r²SCAN+rVV10 run on N-for-O substitution at the (100)-plane 180° ferroelectric domain wall in o-phase (Pca2_1) Hf0.5Zr0.5O2, with the tetragonal pattern kept and the polar layers in register, cations ordered in planes that alternate along c, charge -1, defect at (0.25, 0.25, 0.25) of the non-polar parent's cell, 4-fold O site, one defect per 51 Å² of wall (remark: not checked against measurements; uncorrected for its images' field, which can attract the wall) finished: size of its energy difference between the two domains = 0.015 eV
r²SCAN-D4//ωB97X-D3(BJ) run on gas-phase dissociation GaMe(OAc) → Ga(OAc) + CH3 (remark: not checked against measurements) finished: bond dissociation energy at 0 K = 1.10 eV
rev-vdW-DF2//r²SCAN+rVV10 run on fluorine-passivated β-Ga2O3(010) with 11.6 fluorine atoms per nm², reaction Ga* + 3 F* + 2 C2H6(g) → Ga vacancy + GaF(C2H5)2(g) + 2 HF(g) at a top Ga atom (originally bonded to 3 F and 2 O), 1.37 nm² cell (remark: r2SCAN+rVV10 missed its lab check on which materials etch; the surface is metastable, as it has a lower form) finished: overall reaction energy per atom removed = 5.57 eV
r²SCAN+rVV10 run on cubic rocksalt (B1) Al0.67Sc0.33N with 25% gallium substitution on the cation sublattice, stress-free, one quasi-random Al20Sc16Ga12N48 cell finished: mean Bader charge of Al = 2.52 e, mean Bader charge of Sc = 1.90 e, mean Bader charge of Ga = 1.71 e, mean Bader charge of N = -2.11 e
HSE06 on r²SCAN geometries run on heavily silicon-doped GaN (P63mc, 6.25% of the gallium replaced, 2.7×10²¹ dopant atoms/cm³), periodic array of neutral dopants, at the undoped r2SCAN lattice, no spin-orbit coupling (remark: this method missed its lab check) finished: optical effective mass along c (undoped host with as many electrons in rigid bands) = 0.567 m_e, optical effective mass perpendicular to c (undoped host with as many electrons in rigid bands) = 0.639 m_e
HSE06-D3(BJ)//r²SCAN+rVV10 run on Ge(100)(2×1) with two H atoms per dimer (one on each Ge), etch step (*Ge)2GeF2 + HF(g) + H2O(g) → (*Ge)GeF3 + *GeH + H2O(g) (HF breaking the Ge-Ge back bond, with H2O as the proton's relay; once the site has reacted with 1 HF), 1.28 nm² cell (remark: its k-points omit Γ, so the gap may be too wide) finished: theoretical gap of the thin slab with its surface states (before the step) = 1.84 eV, highest occupied level of the slab (before the step, relative to vacuum) = -5.46 eV, lowest unoccupied level of the slab (before the step, relative to vacuum) = -3.62 eV, theoretical gap of the thin slab with its surface states (at the transition state) = 1.68 eV, theoretical gap of the thin slab with its surface states (after the step, with any gaseous product gone) = 1.85 eV, highest occupied level of the slab (after the step, with any gaseous product gone, relative to vacuum) = -5.67 eV
scalar-relativistic r²SCAN run on isolated neutral Os–Au diatomic system, lowest electronic state found, the interaction energy over the bare nuclei's repulsion (remark: not checked against measurements) finished: screening function (1 Å apart) = 0.00374, screening function (1.1 Å apart) = 0.00255
r²SCAN-D4//ωB97X-D3(BJ) run on gas-phase dissociative ionization e⁻ + SiMe3(vinyl) → SiMe3⁺ + C2H3 + 2 e⁻ (remark: not checked against measurements) finished: thermochemical threshold energy at 0 K = 10.25 eV
r2SCAN meta-GGA run on BaAg5 (space group P6/mmm) (remark: not checked against measurements) finished: ballistic conductance per area (across the (0001) plane) = 0.679 ×10¹⁵ S/m², ballistic conductance per area (across the (10-10) plane) = 0.393 ×10¹⁵ S/m², ballistic conductance per area (across the (11-20) plane) = 0.415 ×10¹⁵ S/m², ballistic conductance per area (across the (10-11) plane) = 0.596 ×10¹⁵ S/m², ballistic conductance per area (mean over all planes) = 0.516 ×10¹⁵ S/m²
r²SCAN+rVV10//rev-vdW-DF2 run on CHOH* decomposition to CH* + OH* on an Si-terminated MnP-type RhSi(011) slab with axes labelled so that b < a < c (remark: not checked against measurements) finished: reaction energy (each species adsorbed separately) = -0.94 eV
RPBE//rev-vdW-DF2 run on overall reaction Mo(CH2CHCH2)4(g) + 12 H2O(g) → Mo(s) + 12 CO(g) + 22 H2(g) (remark: this method missed its lab check, putting depositions too far uphill) finished: electronic reaction energy = 17.11 eV, reaction free energy with each gas at 1 bar (200 °C) = -0.86 eV, reaction free energy with each gas at 1 bar (300 °C) = -3.64 eV, reaction free energy with each gas at 1 bar (400 °C) = -6.45 eV
transition-state theory on optB88-vdW//r²SCAN+rVV10 run on amorphous HfO2 with 6.7 OH per nm², reaction O-H* + Hf(NEtMe)4 → O-Hf(NEtMe)3* + HNEtMe (Hf(NEtMe)4 = tetrakis(ethylmethylamido)hafnium) at a full inhibitor layer of acetylacetone (enol) (bound by Hacac + OH* → C5H7O2* + H2O; 3.3 per nm²), less one molecule per cell,, 1.19 nm² cell, gas at 10 Pa (remark: not checked against measurements; one patch of a glass that a learned potential made; with estimated vibrations) finished: log10 of the reverse rate constant in s⁻¹ (250 °C) = 13.0, log10 of the reaction probability per collision (250 °C) = -18.0
CCSD(T)//ωB97X-D3(BJ) run on TiH3⁻ formation through loss of neutral SH in DEA to gaseous TiH3(SH) (remark: not checked against measurements) finished: thermochemical threshold energy at 0 K = 2.26 eV
rev-vdW-DF2//r²SCAN+rVV10 run on Si(001)-(2×1):H surface, apart from the reacting sites, reaction H2O(g) → OH* + H* (dissociative adsorption) at the two atoms of one dimer (bare Si and bare Si), 2.36 nm² cell (remark: not checked against measurements) finished: adsorption energy before reaction (negative if bound) = -0.67 eV, reaction energy (from the separated reactants to the product) = -2.54 eV
RPBE//rev-vdW-DF2 run on elementary step CH3I* → CH3* + I* on the Si-terminated (011) surface of IrSi (axes b < a < c) finished: activation barrier from the adsorbed reactant = 0.67 eV, energy of the transition state relative to the gas-phase reactant = 0.69 eV
r²SCAN-D4//ωB97X-D3(BJ) run on HF → F + H (gas phase) (remark: not checked against measurements) finished: bond dissociation energy at 0 K = 5.68 eV
CCSD(T)//ωB97X-D3(BJ) run on gas-phase CoH(CO)2 fragmenting into Co(CO)2 and atomic hydrogen (remark: not checked against measurements) finished: bond dissociation energy at 0 K = 1.99 eV
ωB97M-V//ωB97X-D3(BJ) run on gaseous AlH2(OH2), name: aquadihydridoaluminium finished: Al 3p share of the extra electron's orbital in the fragmented anion = 52 %, Al 3s share of the extra electron's orbital in the fragmented anion = 31 %, H 1s share of the extra electron's orbital in the fragmented anion = 13 %, root-mean-square radius of the extra electron's orbital in the fragmented anion = 2.0 Å
r²SCAN+rVV10 run on wurtzite AlN(0001) thin film sandwiched between IrAl(110) electrodes under short-circuit conditions, 8 cation planes thick, CsCl-type IrAl strained to fit the film, abrupt single-domain model (remark: not checked against measurements; the electrode is strained by up to 5.8%) finished: out-of-plane polarization in the film's middle as a share of the bulk's = 100 %
r²SCAN+rVV10 run on (11-20) surface of α-AlF3, reaction Al* + 3 F* + 2 Sn(acac)2(g) → Al vacancy + AlF(acac)2(g) + 2 SnF(acac)(g) at a top Al atom (originally bonded to 5 F), 1.39 nm² cell (remark: this method missed its lab check on which materials etch) finished: overall reaction energy per atom removed = 2.71 eV
transition-state theory on optB88-vdW//r²SCAN+rVV10 run on clean Ru(0001), reaction Ru(tmm)(CO)3 → C7H5O3Ru* + H* (by C-H scission; Ru(tmm)(CO)3 = tricarbonyl(trimethylenemethane)ruthenium) at a full inhibitor layer of acetic acid (bound by AcOH → C2H3O2* + ½ H2; 7.6 per nm²), less one molecule per cell,, 1.57 nm² cell, gas at 10 Pa (remark: not checked against measurements; assumes that the H is carried off; with estimated vibrations) finished: log10 of the net rate per site in s⁻¹, ignoring competing reactions (150 °C) = -21.2, log10 of the net rate per site in s⁻¹, ignoring competing reactions (250 °C) = -17.4, log10 of the net rate per site in s⁻¹, ignoring competing reactions (350 °C) = -14.7
r²SCAN ΔSCF on r²SCAN+rVV10 geometries run on bare, unpassivated NiSi(010) (space group No. 62, Pnma setting, b shortest), Cl atom (bonded to Ta, and to Ni of the surface; Cl-Ta 2.39 Å, Cl-surface Ni 2.26 Å) of intact adsorbed TaCl5, coverage 0.89 per nm² (remark: not checked against measurements; the thin slab distorts; the surface is metastable, as it has a lower form; at best metastable, as a reacted form is lower) finished: core-level Cl 2p3/2 binding-energy shift (relative to Cl bonded to Ta in gaseous TaCl5, 2.27 Å from its heavy neighbour, after adding the adsorbate-free surface's work function) = -2.40 eV, initial-state part of the Cl 2p3/2 shift (relative to Cl bonded to Ta in gaseous TaCl5, 2.27 Å from its heavy neighbour, after adding the adsorbate-free surface's work function) = -0.09 eV, final-state (screening) part of the Cl 2p3/2 shift (relative to Cl bonded to Ta in gaseous TaCl5, 2.27 Å from its heavy neighbour, after adding the adsorbate-free surface's work function) = -2.31 eV
r²SCAN+rVV10 run on a shorted capacitor of polar (Pca21) Hf0.5Zr0.5O2 (001) between W(001) electrodes, 8 cation planes thick, ordered alloy, bcc W strained to fit the film, abrupt single-domain model, polarization counted from cubic fluorite, at the interface that the polarization points toward (remark: not checked against measurements; the electrode is strained by up to 5.2%) finished: distance from the film's outermost cations to the electrode's first plane = 2.38 Å, buckling of the electrode's first plane = 0.22 Å, Bader charge of the nearer half of the electrode = 0.49 e/nm², mean Bader charge of the film's outermost O = -1.29 e, greatest height of the film's O beyond its outermost cations = 0.69 Å
transition-state theory on r²SCAN+rVV10 run on bare W(110), reaction Zr(NMe2)4 → C8H23N4Zr* + H* (by C-H scission; Zr(NMe2)4 = tetrakis(dimethylamido)zirconium) at a full inhibitor layer of butanethiol (bound by BuSH → C4H9* + S* + ½ H2; 2.7 per nm²), less one molecule per cell,, 1.48 nm² cell, gas at 10 Pa (remark: not checked against measurements; from a constrained structure, not a true saddle; other bonds change too; the top may be a constrained point on the way into the layer; with estimated vibrations) finished: log10 of the reverse rate constant in s⁻¹ (250 °C) = 4.5, log10 of the reaction probability per collision (250 °C) = -1.4